Calculated properties

ordered PtGe0.5Si0.5 in P2_1/m, no. 11 by GGA-PBE -> formation energy -0.6 eV per atom
Li in Im-3m by PBE+D3(BJ) -> bulk modulus 16 GPa [experiment: bulk modulus = 12 GPa (bcc)]